Simulation summary

| Crystal | experimental value | Method | Lattice parameter along the a axis [angstrom] | Density [g/cm^3] | Nearest-neighbor distance averaged over all atoms [angstrom] | Minimum atomic pair distance r_min [angstrom] |
|---|---|---|---|---|---|---|
| rock-salt lead sulfide | a = 5.936 Å (galena), density = 7500 kg/m³ (cubic, 299 K) | PBEsol | 5.895 | 7.759 | 2.947 | 2.947 |